DFT results

tetragonal CaRh2Al2 (100) surface (P4/nmm), 8.5 Å slab
functional: r2SCAN
work function: 3.97 eV

cubic PdNiZnIn (110) surface (F-43m), 8.7 Å slab
functional: GAM
work function: 4.43 eV

BaPdCuSb2 (P4/nmm), (100) surface, 9.3 Å film
functional: TM
work function: 3.75 eV

tetragonal BaPdInSn2 (100) surface (I4mm), 4.8 Å slab
functional: PBEsol
work function: 3.65 eV

MgHf4InN2 (P-6m2), (11-20) surface, 4.8 Å film
functional: r2SCAN
work function: 3.56 eV

tetragonal Mg2YAu2 (100) surface (I4/mmm), 6.1 Å slab
functional: HSE06
work function: 3.62 eV

Nb2GaC (R-3m), (11-20) surface, 4.7 Å film
functional: HSE06
work function: 3.59 eV

Au4Cu2Zn3, (001)-cut slab, thickness t ≈ 12 Å (ordered-cell indices), Ag substitution at the outermost Au sites
functional: HSE06
work function: 4.06 eV

C40 vanadium disilicide (11-20) surface, 5.3 Å slab
functional: r2SCAN
work function: 4.37 eV
experiment: VSi2 (P6222): work function = 3.2 eV (298 K)

Hf2ZnC (R-3m), (11-20) surface, 6.5 Å film
functional: r2SCAN
work function: 3.34 eV

tetragonal BSi2P (110) surface (I-42d), 8.8 Å slab
functional: HSE12s
remark: doubtful: the run may have ended in a false, metastable or unconverged electronic or spin state
work function: 4.74 eV

tetragonal Mg3RhCu2 (110) surface (P4/mmm), 6.6 Å slab
functional: HISS
remark: doubtful
work function: 4.01 eV